Computed values

indium gallium oxide (amorphous, 1 In per 1 Ga), Ga atom (bonded to 4 O; 3.48 Å from the defect) at interstitial H (charge -1; as H on metal; nearest metals In at 1.8 Å, In at 2.0 Å, Ga at 3.1 Å, Ga at 3.5 Å and Ga at 3.7 Å); DFT (r2SCAN) (remark: not checked against measurements; a learned potential made the glass; usually not the lowest form at this charge; without the cell's charged background, about 0.2 eV higher per unit of positive charge; with the core hole its sign may differ); Ga 1s binding energy shift in the initial-state approximation, relative to the Ga mean in the pristine film: 0.01 eV; change in the atom's initial-state Ga 1s binding energy on introducing the defect: 0.08 eV
indium gallium oxide (amorphous, 1 In per 5 Ga), Ga atom (with a share of the trapped electrons; neighbours O at 1.88, 1.89 and 1.96 Å; nearest metal Ga at 2.41 Å; 2.7 Å from the defect) at interstitial H (charge -1; as a hydroxyl; nearest metals Ga at 2.3 Å, Ga at 2.5 Å, Ga at 2.6 Å, Ga at 2.7 Å and Ga at 2.7 Å); DFT (r2SCAN) (remark: not checked against measurements; a learned potential made the glass; metals trap two of the electrons, and in HSE06 such forms are almost never as stable as charge +1; includes a lasting rearrangement of the glass; without the cell's charged background, about 0.2 eV higher per unit of positive charge; with the core hole its sign may differ); Ga 1s binding energy shift in the initial-state approximation, relative to the Ga mean in the pristine film: -0.39 eV; change in the atom's initial-state Ga 1s binding energy on introducing the defect: -0.40 eV
amorphous phase of In-Ga-Zn-O with 2:1:3 cation stoichiometry, Ga atom (bonded to 5 O; 3.77 Å from the defect) at interstitial H (charge -1; as a hydroxyl; nearest metals Zn at 2.5 Å, Zn at 2.5 Å, In at 2.7 Å, Ga at 2.7 Å and Zn at 3.2 Å); DFT (r2SCAN) (remark: not checked against measurements; a learned potential made the glass; it may ionize in a larger cell; metals trap two of the electrons, and in HSE06 such forms are almost never as stable as charge +1; without the cell's charged background, about 0.2 eV higher per unit of positive charge; with the core hole its sign may differ); Ga 1s binding energy shift in the initial-state approximation, relative to the Ga mean in the pristine film: -0.11 eV; change in the atom's initial-state Ga 1s binding energy on introducing the defect: -0.23 eV
amorphous Ga-Zn oxide (Ga:Zn = 1:1), Ga atom (bonded to 4 O; 2.86 Å from the defect) at an O vacancy holding two H (charge +2; as one H on metal and a hydroxyl; the missing O was bonded to 2 Ga and 1 Zn; nearest metals Ga at 1.8 Å, Zn at 2.2 Å, Ga at 2.9 Å, Zn at 3.1 Å and Ga at 3.2 Å); DFT (r2SCAN) (remark: not checked against measurements; a learned potential made the glass; without the cell's charged background, about 0.2 eV higher per unit of positive charge; with the core hole its sign may differ); Ga 1s binding energy shift in the initial-state approximation, relative to the Ga mean in the pristine film: 0.31 eV; change in the atom's initial-state Ga 1s binding energy on introducing the defect: 0.17 eV
amorphous Ga2O3, Ga atom (with a share of the trapped electrons; neighbours O at 1.91, 2.03, 2.05 and 2.19 Å; nearest metal Ga at 2.51 Å; 1.6 Å from the defect) at an O vacancy (charge 0; the missing O was bonded to 3 Ga; nearest metals Ga at 1.6 Å, Ga at 1.6 Å, Ga at 2.7 Å, Ga at 3.1 Å and Ga at 3.6 Å); DFT (r2SCAN) (remark: not checked against measurements; a learned potential made the glass; with the core hole its sign may differ); Ga 1s binding energy shift in the initial-state approximation, relative to the Ga mean in the pristine film: 0.02 eV; change in the atom's initial-state Ga 1s binding energy on introducing the defect: -0.13 eV
gallium zinc oxide (amorphous, 5 Ga per 1 Zn), Ga atom (bonded to 4 O; 2.73 Å from the defect) at interstitial H (charge -1; as a hydroxyl; nearest metals Ga at 2.4 Å, Zn at 2.5 Å, Zn at 2.5 Å, Ga at 2.6 Å and Ga at 2.7 Å); DFT (r2SCAN) (remark: not checked against measurements; a learned potential made the glass; metals trap two of the electrons; includes a lasting rearrangement of the glass; without the cell's charged background, about 0.2 eV higher per unit of positive charge; with the core hole its sign may differ); Ga 1s binding energy shift in the initial-state approximation, relative to the Ga mean in the pristine film: 0.18 eV; change in the atom's initial-state Ga 1s binding energy on introducing the defect: 0.11 eV
amorphous phase of In-Ga-Zn-O with 1:3:6 cation stoichiometry, Ga atom (bonded to 4 O; 3.11 Å from the defect) at an O vacancy (charge +2; the missing O was bonded to 1 Ga and 3 Zn; nearest metals Zn at 2.2 Å, Ga at 2.3 Å, Zn at 2.5 Å, Zn at 2.6 Å and Ga at 3.1 Å); DFT (r2SCAN) (remark: not checked against measurements; a learned potential made the glass; includes a lasting rearrangement of the glass; without the cell's charged background, about 0.2 eV higher per unit of positive charge; with the core hole its sign may differ); Ga 1s binding energy shift in the initial-state approximation, relative to the Ga mean in the pristine film: 0.27 eV; change in the atom's initial-state Ga 1s binding energy on introducing the defect: -0.16 eV
indium gallium oxide (amorphous, 2 In per 1 Ga), Ga atom (bonded to 5 O; to 4 O without the defect; 2.80 Å from the defect) at an O vacancy holding two H (charge 0; as two H on metals; the missing O was bonded to 2 In and 2 Ga; nearest metals In at 1.9 Å, Ga at 2.1 Å, In at 2.1 Å, Ga at 2.9 Å and Ga at 3.4 Å); DFT (r2SCAN) (remark: not checked against measurements; a learned potential made the glass; includes a lasting rearrangement of the glass; with the core hole its sign may differ); Ga 1s binding energy shift in the initial-state approximation, relative to the Ga mean in the pristine film: -0.05 eV; change in the atom's initial-state Ga 1s binding energy on introducing the defect: -0.15 eV
amorphous phase of In-Ga-Zn-O with 1:3:2 cation stoichiometry, Ga atom (bonded to 5 O; 3.84 Å from the defect) at interstitial H (charge +1; as a hydroxyl; nearest metals Zn at 2.3 Å, Ga at 2.3 Å, Zn at 2.8 Å, Ga at 2.9 Å and Ga at 3.0 Å); DFT (r2SCAN) (remark: not checked against measurements; a learned potential made the glass; includes a lasting rearrangement of the glass; without the cell's charged background, about 0.2 eV higher per unit of positive charge; with the core hole its sign may differ); Ga 1s binding energy shift in the initial-state approximation, relative to the Ga mean in the pristine film: -0.24 eV; change in the atom's initial-state Ga 1s binding energy on introducing the defect: -0.02 eV
indium gallium oxide (amorphous, 1 In per 2 Ga), Ga atom (bonded to 6 O; 3.85 Å from the defect) at an O vacancy holding one H (charge -1; as H on metal; the missing O was bonded to 2 In and 1 Ga; nearest metals In at 1.6 Å, Ga at 1.8 Å, In at 2.5 Å, Ga at 3.1 Å and Ga at 3.3 Å); DFT (r2SCAN) (remark: not checked against measurements; a learned potential made the glass; metals trap two of the electrons, and in HSE06 such forms are almost never as stable as charge +1; without the cell's charged background, about 0.2 eV higher per unit of positive charge; with the core hole its sign may differ); Ga 1s binding energy shift in the initial-state approximation, relative to the Ga mean in the pristine film: -0.30 eV; change in the atom's initial-state Ga 1s binding energy on introducing the defect: -0.18 eV